Simulation summary

Q: What does PBEsol give for Ca2HgO3 [R-3m, No. 166]?
A: The elastic stiffness coefficient c13 is 60.33 GPa, the elastic stiffness coefficient c33 is 245.0 GPa, the elastic stiffness coefficient c44 is 3.86 GPa and the ν_H is 0.396.

Task: estimate the PBEsol result for Rb2MgGeO4 [I-4].
Answer: average ε_∞ 2.969, static refractive index n(0) averaged over directions 1.723 and double refraction (n_e − n_o) -0.015

Q: What does LAK give for HfTiNbN3 [I4mm]?
A: The near-Fermi-level density of states (DOS, window half-width ≈ 0.2 eV) is 0.309 states/eV per atom.

Task: estimate the r2SCAN-L result for TaVMoRu [P4mm, No. 99] ((100)-plane biaxial strain: +1.5%).
Answer: average volume per atom 16 Å^3/atom

Task: estimate the WC result for Sc2Se2Te [Immm] (+1.5% biaxial strain in the (100) plane).
Answer: calculated band gap 0.6 eV

Task: estimate the BEEF-vdW result for K2MgCdAs2 [P-4m2].
Answer: formation enthalpy -0.6 eV/atom

Task: estimate the PBEsol result for MnNi2CuN [P4/mmm, No. 123] (remark: not the ground state).
Answer: average volume per atom 10 Å^3/atom

Q: What does PET-MAD-S 1.6 (machine-learned potential) give for Pb4SSe2Te [R3m, No. 160]?
A: The average volume per atom is 30 Å^3/atom.